With PBEsol+DMFT, we obtain for the (0001) surface plane of Ti4Ir2Co (space group R-3m, No. 166) (13.8 Å thick film) a maximum long-time d-shell magnetic moment in the paramagnetic phase of 0.551 μB, a max. d-shell μ_inst of 1.642 μB and a m*/m_band of 1.490.
Calculations on the (110) surface plane of Ir8Cu (space group I4/mmm, No. 139) (17.2 Å thick film) with PBEsol+DMFT yield a maximum long-time d-shell magnetic moment in the paramagnetic phase of 0.011 μB, a max. d-shell μ_inst of 0.403 μB and a m*/m_band of 1.001.
Calculations on Ta3Mo3CN3 (space group P4mm, No. 99) with PBEsol+DMFT yield a maximum long-time d-shell magnetic moment in the paramagnetic phase of 0.138 μB and a max. d-shell μ_inst of 1.735 μB.
Calculations on the (010) surface plane of MnAl2 (space group Fddd, No. 70) (9.8 Å thick film) with PBEsol+DMFT yield a maximum long-time d-shell magnetic moment in the paramagnetic phase of 2.748 μB and a max. d-shell μ_inst of 3.051 μB.
With PBEsol+DMFT, we obtain for the (110) surface plane of Zr3Fe (space group P4/mmm, No. 123) (9.0 Å thick film) a maximum long-time d-shell magnetic moment in the paramagnetic phase of 0.401 μB, a max. d-shell μ_inst of 1.807 μB and a m*/m_band of 1.176.
Calculations on germanium incorporated on the cobalt sublattice (Ge_Co) in hexagonal tricobalt nitride (on 1 of 18 sublattice sites) with PBEsol+DMFT yield a maximum long-time d-shell magnetic moment in the paramagnetic phase of 0.703 μB and a max. d-shell μ_inst of 1.603 μB.
With PBEsol+DMFT, we obtain for Fe4Pt2Pd3 (space group C2/m, No. 12) a maximum long-time d-shell magnetic moment in the paramagnetic phase of 2.802 μB and a max. d-shell μ_inst of 2.952 μB.
Calculations on ordered Zr0.8Ti0.2N (space group R-3m, No. 166) with PBEsol+DMFT yield a maximum long-time d-shell magnetic moment in the paramagnetic phase of 0.091 μB and a max. d-shell μ_inst of 1.410 μB.
Calculations on a neutral vacant gallium site (Va_Ga) in CrGaB2O6 (space group R-3, No. 148) (supercell of 40 atoms) with PBEsol+DMFT yield a maximum long-time d-shell magnetic moment in the paramagnetic phase of 2.977 μB and a max. d-shell μ_inst of 3.119 μB.
With PBEsol+DMFT, we obtain for CrAl (space group Pnma) a maximum long-time d-shell magnetic moment in the paramagnetic phase of 0.180 μB and a max. d-shell μ_inst of 2.003 μB.
With PBEsol+DMFT, we obtain for a (101)-cut slab of Mn2Co4Ga2C (approximately 8 Å thick, indexed in the ordered unit cell, with Rh on the outermost Co sites) a maximum long-time d-shell magnetic moment in the paramagnetic phase of 3.495 μB and a max. d-shell μ_inst of 3.669 μB.
Calculations on neutral antisite phosphorus on the arsenic sublattice (P_As) in CaNi4AsP2 (space group P4/mmm, No. 123) (supercell of 32 atoms) with PBEsol+DMFT yield a maximum long-time d-shell magnetic moment in the paramagnetic phase of 0.088 μB and a max. d-shell μ_inst of 0.984 μB.
Calculations on a neutral vacant molybdenum site (Va_Mo) in HfMoFe4 (space group F-43m, No. 216) (supercell of 24 atoms) with PBEsol+DMFT yield a maximum long-time d-shell magnetic moment in the paramagnetic phase of 0.795 μB and a max. d-shell μ_inst of 1.945 μB.
Calculations on Ti3VC2P2 (space group P3m1, No. 156) with PBEsol+DMFT yield a maximum long-time d-shell magnetic moment in the paramagnetic phase of 0.196 μB and a max. d-shell μ_inst of 1.787 μB.
Calculations on a (0001)-cut slab of CoNi3Cu2 (thickness of about 12 Å, with substitution of the outermost Ni by Ru) with PBEsol+DMFT yield a maximum long-time d-shell magnetic moment in the paramagnetic phase of 1.311 μB, a max. d-shell μ_inst of 1.721 μB and a m*/m_band of 2.459.
With PBEsol+DMFT, we obtain for TaMn2Si (space group Fm-3m, No. 225) a maximum long-time d-shell magnetic moment in the paramagnetic phase of 0.402 μB and a max. d-shell μ_inst of 1.846 μB.
Calculations on V6WO12 (space group R-3, No. 148) with PBEsol+DMFT yield a maximum long-time d-shell magnetic moment in the paramagnetic phase of 1.940 μB and a max. d-shell μ_inst of 2.151 μB.
With PBEsol+DMFT, we obtain for cobalt incorporated on the niobium sublattice (Co_Nb) in NbTe4 (niobium tetratelluride) (space group C2/c, No. 15) (on 1 of 6 sublattice sites) a maximum long-time d-shell magnetic moment in the paramagnetic phase of 2.500 μB and a max. d-shell μ_inst of 2.648 μB.
Calculations on NiCo3Ru (space group Cmcm, No. 63) with PBEsol+DMFT yield a maximum long-time d-shell magnetic moment in the paramagnetic phase of 0.784 μB, a max. d-shell μ_inst of 1.615 μB and a m*/m_band of 1.973.
Calculations on MnSn4Te5 (space group I4, No. 79) with PBEsol+DMFT yield a maximum long-time d-shell magnetic moment in the paramagnetic phase of 4.821 μB and a max. d-shell μ_inst of 4.841 μB.
Calculations on Heusler FeCo2Ga with PBEsol+DMFT yield a maximum long-time d-shell magnetic moment in the paramagnetic phase of 2.582 μB and a max. d-shell μ_inst of 2.788 μB.
Calculations on iridium incorporated on the aluminum sublattice (Ir_Al) in copper aluminate spinel (Ir doping level: 25%) with PBEsol+DMFT yield a maximum long-time d-shell magnetic moment in the paramagnetic phase of 0.960 μB and a max. d-shell μ_inst of 0.986 μB.
With PBEsol+DMFT, we obtain for a neutral vacant gold site (Va_Au) in CrAuSe4 (space group P2/m, No. 10) (supercell of 24 atoms) a maximum long-time d-shell magnetic moment in the paramagnetic phase of 3.316 μB and a max. d-shell μ_inst of 3.525 μB.
Calculations on Rh substituting for Co (site 3 of 6) in IrCo11 (space group P-6m2) (9.09% Rh) with PBEsol+DMFT yield a maximum long-time d-shell magnetic moment in the paramagnetic phase of 0.762 μB and a max. d-shell μ_inst of 1.629 μB.
With PBEsol+DMFT, we obtain for Zn substituting for Fe in CrFePt6 (space group P4/mmm) (1 in 4) a maximum long-time d-shell magnetic moment in the paramagnetic phase of 3.581 μB and a max. d-shell μ_inst of 3.813 μB.
Calculations on RuB (ruthenium monoboride) (space group P63/mmc, No. 194) with PBEsol+DMFT yield a maximum long-time d-shell magnetic moment in the paramagnetic phase of 0.084 μB, a max. d-shell μ_inst of 1.504 μB and a m*/m_band of 1.150.
With PBEsol+DMFT, we obtain for the (001) surface of Ti3CuAl2 (space group P2/m) (6.8 Å film) a maximum long-time d-shell magnetic moment in the paramagnetic phase of 0.394 μB, a max. d-shell μ_inst of 1.731 μB and a m*/m_band of 1.331.
With PBEsol+DMFT, we obtain for a neutral La vacancy in LaCo2BP (space group I4mm) (25-atom cell) a maximum long-time d-shell magnetic moment in the paramagnetic phase of 0.121 μB and a max. d-shell μ_inst of 1.409 μB.
Calculations on the (11-20) surface plane of Mn2ZnO6 (space group P-31m, No. 162) (9.6 Å thick film) with PBEsol+DMFT yield a maximum long-time d-shell magnetic moment in the paramagnetic phase of 2.768 μB and a max. d-shell μ_inst of 3.018 μB.
Calculations on the (010) surface plane of KRuPb2O6 (space group P21/c, No. 14) (6.3 Å thick film) with PBEsol+DMFT yield a maximum long-time d-shell magnetic moment in the paramagnetic phase of 0.478 μB, a max. d-shell μ_inst of 1.697 μB and a m*/m_band of 1.537.
With PBEsol+DMFT, we obtain for barium incorporated on the rubidium sublattice (Ba_Rb) in Rb2NiBr5 (space group I4mm, No. 107) (on 1 of 8 sublattice sites) a maximum long-time d-shell magnetic moment in the paramagnetic phase of 1.589 μB and a max. d-shell μ_inst of 1.734 μB.
With PBEsol+DMFT, we obtain for a neutral vacant tantalum site (Va_Ta) in TaNb2WC3 (space group R3m, No. 160) (supercell of 28 atoms) a maximum long-time d-shell magnetic moment in the paramagnetic phase of 0.106 μB and a max. d-shell μ_inst of 1.696 μB.